Simulation summary

1. NbAlW$_{10}$ (P$\bar{1}$): DFT (PBEsol) electronic density of states near the Fermi level (within about 0.4 eV) 0.537 states/eV per atom, Hill-averaged shear modulus G$_{H}$ 129.7 GPa, VRH Young's modulus 337.9 GPa, Poisson's ratio from the Hill-averaged bulk and shear moduli 0.302, longitudinal sound speed in the polycrystalline material 5.150 km/s, transverse acoustic velocity v$_{T}$ in polycrystalline form 2.742 km/s
2. YAuCuIn (Imm2): HSE06 hybrid DFT electronic density of states near the Fermi level (within about 0.4 eV) 0.299 states/eV per atom